We ran HSE06 hybrid DFT on a B–Ge defect pair (B<sub>Al</sub>–Ge<sub>Al</sub>) in w-aluminium nitride (lowest-energy configuration for each charge state) (remark: not checked against measurements) and found that its lowest principal value of the elastic dipole (positive if it expands the crystal) (charge -1, Fermi level at the valence band top) is -2.8 eV, its middle principal value of the elastic dipole (positive if it expands the crystal) (charge -1, Fermi level at the valence band top) is -0.6 eV and its highest principal value of the elastic dipole (positive if it expands the crystal) (charge -1, Fermi level at the valence band top) is 17.3 eV.

When interstitial Y in diamond cubic Si (Fd-3m) (in its lowest form at each charge) is calculated with HSE06 hybrid DFT (remark: the spin is unsure), the lowest principal value of the elastic dipole (positive if it expands the crystal) (charge +1, Fermi level at the valence band top) is 13.2 eV, the middle principal value of the elastic dipole (positive if it expands the crystal) (charge +1, Fermi level at the valence band top) is 13.2 eV and the highest principal value of the elastic dipole (positive if it expands the crystal) (charge +1, Fermi level at the valence band top) is 15.6 eV.

We ran HSE06 hybrid DFT on a vacancy of P in zinc-blende InP (F-43m) (in its lowest form at each charge) and found that its lowest principal value of the elastic dipole (positive if it expands the crystal) (charge -1, Fermi level at the valence band top) is -14.5 eV, its middle principal value of the elastic dipole (positive if it expands the crystal) (charge -1, Fermi level at the valence band top) is -14.5 eV and its highest principal value of the elastic dipole (positive if it expands the crystal) (charge -1, Fermi level at the valence band top) is -2.9 eV.

We ran r2SCAN meta-GGA on Sn on Si's site in β-Si3N4 (P63/m) (in its lowest form at each charge) (remark: not checked against measurements) and found that its lowest principal value of the elastic dipole (positive if it expands the crystal) (charge -2, Fermi level at the valence band top) is 8.6 eV, its middle principal value of the elastic dipole (positive if it expands the crystal) (charge -2, Fermi level at the valence band top) is 9.4 eV and its highest principal value of the elastic dipole (positive if it expands the crystal) (charge -2, Fermi level at the valence band top) is 30.7 eV.

We ran HSE06 hybrid DFT on a P–vacancy defect pair (P<sub>Ge</sub>–V<sub>Si</sub>) in zinc-blende Si<sub>0.5</sub>Ge<sub>0.5</sub> (ordered phase of the alloy, minimum-energy defect configuration at each q) (remark: not checked against measurements) and found that its lowest principal value of the elastic dipole (positive if it expands the crystal) (charge 0) is -21.8 eV, its middle principal value of the elastic dipole (positive if it expands the crystal) (charge 0) is -8.1 eV and its highest principal value of the elastic dipole (positive if it expands the crystal) (charge 0) is 1.3 eV.

We ran r2SCAN meta-GGA on Sb on the Si site in alpha-moly disilicide (#139) (remark: not checked against measurements) and found that its lowest principal value of the elastic dipole (positive if it expands the crystal) is 12.3 eV, its middle principal value of the elastic dipole (positive if it expands the crystal) is 13.4 eV and its highest principal value of the elastic dipole (positive if it expands the crystal) is 13.4 eV.

When S on the Si site in C54 titanium disilicide (#70) is calculated with DFT (PBEsol) (remark: not checked against measurements), the lowest principal value of the elastic dipole (positive if it expands the crystal) is -3.5 eV, the middle principal value of the elastic dipole (positive if it expands the crystal) is -1.0 eV and the highest principal value of the elastic dipole (positive if it expands the crystal) is 0.0 eV.

We ran DD-r2SCAN on Ta on the Hf site in ordered Hf<sub>0.5</sub>Zr<sub>0.5</sub>O<sub>2</sub> (#7) (ordered phase of the alloy, minimum-energy defect configuration at each q) (remark: the supercell may bias an open shell's anisotropy; not checked against measurements) and found that its lowest principal value of the elastic dipole (positive if it expands the crystal) (charge -1, Fermi level at the valence band top) is -0.8 eV, its middle principal value of the elastic dipole (positive if it expands the crystal) (charge -1, Fermi level at the valence band top) is 3.3 eV and its highest principal value of the elastic dipole (positive if it expands the crystal) (charge -1, Fermi level at the valence band top) is 5.2 eV.

When Ta on Hf's site in HfO2 (Pca21) (in its lowest form at each charge) is calculated with r2SCAN meta-GGA (remark: not checked against measurements), the lowest principal value of the elastic dipole (positive if it expands the crystal) (charge +1, Fermi level at the valence band top) is -7.1 eV, the middle principal value of the elastic dipole (positive if it expands the crystal) (charge +1, Fermi level at the valence band top) is -5.3 eV and the highest principal value of the elastic dipole (positive if it expands the crystal) (charge +1, Fermi level at the valence band top) is -1.8 eV.

When interstitial Au in 3C-carborundum (most stable configuration on the diffusion path) is calculated with DFT (PBEsol) (remark: not checked against measurements), the lowest principal value of the elastic dipole (positive if it expands the crystal) (charge +1, Fermi level at the valence band top) is 23.3 eV, the middle principal value of the elastic dipole (positive if it expands the crystal) (charge +1, Fermi level at the valence band top) is 23.9 eV and the highest principal value of the elastic dipole (positive if it expands the crystal) (charge +1, Fermi level at the valence band top) is 24.3 eV.

We ran HSE06 hybrid DFT on an Ag substitutional in diamond (carbon) (lowest-energy configuration for each charge state) (remark: the spin is unsure) and found that its lowest principal value of the elastic dipole (positive if it expands the crystal) (charge +1, Fermi level at the valence band top) is 29.2 eV, its middle principal value of the elastic dipole (positive if it expands the crystal) (charge +1, Fermi level at the valence band top) is 43.6 eV and its highest principal value of the elastic dipole (positive if it expands the crystal) (charge +1, Fermi level at the valence band top) is 43.6 eV.

When interstitial Ni in corundum (aluminium oxide) (lowest-energy configuration for each charge state) is calculated with r2SCAN meta-GGA (remark: the supercell may bias an open shell's anisotropy; not checked against measurements), the lowest principal value of the elastic dipole (positive if it expands the crystal) (charge +2, Fermi level at the valence band top) is 7.9 eV, the middle principal value of the elastic dipole (positive if it expands the crystal) (charge +2, Fermi level at the valence band top) is 7.9 eV and the highest principal value of the elastic dipole (positive if it expands the crystal) (charge +2, Fermi level at the valence band top) is 37.3 eV.

We ran DFT (PBEsol) on interstitial Cu in cubic indium sesquioxide (most stable configuration on the diffusion path) (remark: a rival form or path lies close; the supercell may bias an open shell's anisotropy; not checked against measurements) and found that its lowest principal value of the elastic dipole (positive if it expands the crystal) (charge +2, Fermi level at the valence band top) is 3.6 eV, its middle principal value of the elastic dipole (positive if it expands the crystal) (charge +2, Fermi level at the valence band top) is 9.9 eV and its highest principal value of the elastic dipole (positive if it expands the crystal) (charge +2, Fermi level at the valence band top) is 12.8 eV.

We ran r2SCAN meta-GGA on interstitial Ag in wurtzite GaN (P63mc) (in its lowest form at each charge) (remark: not checked against measurements) and found that its lowest principal value of the elastic dipole (positive if it expands the crystal) (charge +1, Fermi level at the valence band top) is 22.3 eV, its middle principal value of the elastic dipole (positive if it expands the crystal) (charge +1, Fermi level at the valence band top) is 23.8 eV and its highest principal value of the elastic dipole (positive if it expands the crystal) (charge +1, Fermi level at the valence band top) is 27.2 eV.

When Cl on P's site in zinc-blende GaP (F-43m) (in its lowest form at each charge) is calculated with DD-r2SCAN (remark: not checked against measurements), the lowest principal value of the elastic dipole (positive if it expands the crystal) (charge 0) is -8.1 eV, the middle principal value of the elastic dipole (positive if it expands the crystal) (charge 0) is 5.5 eV and the highest principal value of the elastic dipole (positive if it expands the crystal) (charge 0) is 10.9 eV.

We ran r2SCAN meta-GGA on an O–vacancy defect pair (O<sub>As</sub>–V<sub>Ga</sub>) in zinc-blende gallium(III) arsenide (lowest-energy configuration for each charge state) and found that its lowest principal value of the elastic dipole (positive if it expands the crystal) (charge -2, Fermi level at the valence band top) is -16.9 eV, its middle principal value of the elastic dipole (positive if it expands the crystal) (charge -2, Fermi level at the valence band top) is -16.9 eV and its highest principal value of the elastic dipole (positive if it expands the crystal) (charge -2, Fermi level at the valence band top) is -8.5 eV.

When an O vacancy in hexagonal lanthanum(III) oxide (lowest-energy configuration for each charge state) is calculated with DD-r2SCAN (remark: the supercell may bias an open shell's anisotropy; not checked against measurements), the lowest principal value of the elastic dipole (positive if it expands the crystal) (charge +1, Fermi level at the valence band top) is 2.7 eV, the middle principal value of the elastic dipole (positive if it expands the crystal) (charge +1, Fermi level at the valence band top) is 4.5 eV and the highest principal value of the elastic dipole (positive if it expands the crystal) (charge +1, Fermi level at the valence band top) is 4.5 eV.

When a Cr substitutional in diamond-cubic germanium (lowest-energy configuration for each charge state) is calculated with HSE06 hybrid DFT (remark: a doubtful electronic state), the lowest principal value of the elastic dipole (positive if it expands the crystal) (charge -2, Fermi level at the valence band top) is -0.6 eV, the middle principal value of the elastic dipole (positive if it expands the crystal) (charge -2, Fermi level at the valence band top) is 5.9 eV and the highest principal value of the elastic dipole (positive if it expands the crystal) (charge -2, Fermi level at the valence band top) is 5.9 eV.

When interstitial H in cubic zinc(II) selenide (lowest-energy configuration for each charge state) is calculated with HSE06 hybrid DFT (remark: not checked against measurements), the lowest principal value of the elastic dipole (positive if it expands the crystal) (charge +1, Fermi level at the valence band top) is 5.3 eV, the middle principal value of the elastic dipole (positive if it expands the crystal) (charge +1, Fermi level at the valence band top) is 5.3 eV and the highest principal value of the elastic dipole (positive if it expands the crystal) (charge +1, Fermi level at the valence band top) is 8.0 eV.

When a B–vacancy defect pair (B<sub>Mg</sub>–V<sub>Mg</sub>) in periclase (magnesia) (lowest-energy configuration for each charge state) is calculated with r2SCAN meta-GGA (remark: not checked against measurements), the lowest principal value of the elastic dipole (positive if it expands the crystal) (charge -1, Fermi level at the valence band top) is -3.4 eV, the middle principal value of the elastic dipole (positive if it expands the crystal) (charge -1, Fermi level at the valence band top) is 0.1 eV and the highest principal value of the elastic dipole (positive if it expands the crystal) (charge -1, Fermi level at the valence band top) is 7.6 eV.

When a H–H defect pair (H<sub>i</sub>–H<sub>i</sub>) in bromellite (beryllia) (lowest-energy configuration for each charge state) is calculated with DD-r2SCAN (remark: the pair may not be bound; not checked against measurements), the lowest principal value of the elastic dipole (positive if it expands the crystal) (charge +2, Fermi level at the valence band top) is 6.1 eV, the middle principal value of the elastic dipole (positive if it expands the crystal) (charge +2, Fermi level at the valence band top) is 8.2 eV and the highest principal value of the elastic dipole (positive if it expands the crystal) (charge +2, Fermi level at the valence band top) is 24.1 eV.

When an Al–H defect pair (Al<sub>Zr</sub>–H<sub>i</sub>) in monoclinic zirconium oxide (#14) (lowest-energy configuration for each charge state) is calculated with HSE06 hybrid DFT (remark: not checked against measurements), the lowest principal value of the elastic dipole (positive if it expands the crystal) (charge 0) is -11.3 eV, the middle principal value of the elastic dipole (positive if it expands the crystal) (charge 0) is -4.1 eV and the highest principal value of the elastic dipole (positive if it expands the crystal) (charge 0) is 1.7 eV.

When N on O's site next to a vacancy of O in wurtzite ZnO (P63mc) (in its lowest form at each charge) is calculated with DD-r2SCAN (remark: not checked against measurements), the lowest principal value of the elastic dipole (positive if it expands the crystal) (charge +2, Fermi level at the valence band top) is 13.1 eV, the middle principal value of the elastic dipole (positive if it expands the crystal) (charge +2, Fermi level at the valence band top) is 13.2 eV and the highest principal value of the elastic dipole (positive if it expands the crystal) (charge +2, Fermi level at the valence band top) is 17.7 eV.

We ran r2SCAN meta-GGA on Te on the O site in β-gallia (lowest-energy configuration for each charge state) (remark: not checked against measurements) and found that its lowest principal value of the elastic dipole (positive if it expands the crystal) (charge +2, Fermi level at the valence band top) is 11.2 eV, its middle principal value of the elastic dipole (positive if it expands the crystal) (charge +2, Fermi level at the valence band top) is 22.7 eV and its highest principal value of the elastic dipole (positive if it expands the crystal) (charge +2, Fermi level at the valence band top) is 31.0 eV.

When Sb on Si's site in alpha-quartz SiO2 (P3221) (in its lowest form at each charge) is calculated with r2SCAN meta-GGA (remark: not checked against measurements), the lowest principal value of the elastic dipole (positive if it expands the crystal) (charge +1, Fermi level at the valence band top) is -1.5 eV, the middle principal value of the elastic dipole (positive if it expands the crystal) (charge +1, Fermi level at the valence band top) is 2.0 eV and the highest principal value of the elastic dipole (positive if it expands the crystal) (charge +1, Fermi level at the valence band top) is 2.4 eV.

We ran HSE06 hybrid DFT on an Al vacancy in zinc-blende aluminium arsenide (lowest-energy configuration for each charge state) (remark: the spin is unsure; not checked against measurements) and found that its lowest principal value of the elastic dipole (positive if it expands the crystal) (charge -1, Fermi level at the valence band top) is -5.0 eV, its middle principal value of the elastic dipole (positive if it expands the crystal) (charge -1, Fermi level at the valence band top) is -5.0 eV and its highest principal value of the elastic dipole (positive if it expands the crystal) (charge -1, Fermi level at the valence band top) is -0.2 eV.

We ran HSE06 hybrid DFT on an Al–H defect pair (Al<sub>Y</sub>–H<sub>i</sub>) in C-type yttrium(III) oxide (lowest-energy configuration for each charge state) (remark: not checked against measurements) and found that its lowest principal value of the elastic dipole (positive if it expands the crystal) (charge +1, Fermi level at the valence band top) is -10.6 eV, its middle principal value of the elastic dipole (positive if it expands the crystal) (charge +1, Fermi level at the valence band top) is -8.9 eV and its highest principal value of the elastic dipole (positive if it expands the crystal) (charge +1, Fermi level at the valence band top) is -1.1 eV.

When Ge on Nb's site next to a vacancy of Nb in Nb (Im-3m) (in the lowest form on its migration path) is calculated with r2SCAN meta-GGA (remark: the same calculation in PBEsol missed its lab check), the lowest principal value of the elastic dipole (positive if it expands the crystal) is -13.8 eV, the middle principal value of the elastic dipole (positive if it expands the crystal) is -13.8 eV and the highest principal value of the elastic dipole (positive if it expands the crystal) is -11.0 eV.

We ran HSEsol on La on Hf's site in HfSiO4 (I41/amd) (in its lowest form at each charge) (remark: not checked against measurements) and found that its lowest principal value of the elastic dipole (positive if it expands the crystal) (charge -1, Fermi level at the valence band top) is 26.5 eV, its middle principal value of the elastic dipole (positive if it expands the crystal) (charge -1, Fermi level at the valence band top) is 26.5 eV and its highest principal value of the elastic dipole (positive if it expands the crystal) (charge -1, Fermi level at the valence band top) is 27.0 eV.

We ran RPBE on Mo on Rh's site next to a vacancy of Rh in Rh (Fm-3m) (in the lowest form on its migration path) (remark: the same calculation in PBEsol missed its lab check) and found that its lowest principal value of the elastic dipole (positive if it expands the crystal) is -5.3 eV, its middle principal value of the elastic dipole (positive if it expands the crystal) is -5.3 eV and its highest principal value of the elastic dipole (positive if it expands the crystal) is -5.1 eV.

We ran r2SCAN meta-GGA on interstitial Sn in sinoite (disilicon dinitride oxide) (most stable configuration on the diffusion path) (remark: not checked against measurements) and found that its lowest principal value of the elastic dipole (positive if it expands the crystal) (charge 0) is 8.8 eV, its middle principal value of the elastic dipole (positive if it expands the crystal) (charge 0) is 13.1 eV and its highest principal value of the elastic dipole (positive if it expands the crystal) (charge 0) is 17.1 eV.

We ran DD-r2SCAN on La on the Ca site in fluorite calcium difluoride (lowest-energy configuration for each charge state) (remark: the supercell may bias an open shell's anisotropy; not checked against measurements) and found that its lowest principal value of the elastic dipole (positive if it expands the crystal) (charge 0) is 5.2 eV, its middle principal value of the elastic dipole (positive if it expands the crystal) (charge 0) is 8.9 eV and its highest principal value of the elastic dipole (positive if it expands the crystal) (charge 0) is 8.9 eV.